First-principles data

Within DFT-PBEsol, As substituting for Si (9-fold site) in Nb5Si3 (Fmmm) (1 in 12) is found to have a substitution energy E_sub of 0.53 eV.

Within DFT-PBEsol, a substitutional Au impurity at the Pt site (4-fold site) in Sr2RuPt3Ge4 (strontium ruthenium platinum germanide) (#115) (1 in 9) (remark: doubtful: it relaxed to a cell whose proportions differ from the given one's by over 8%) is found to have a substitution energy E_sub of 1.08 eV.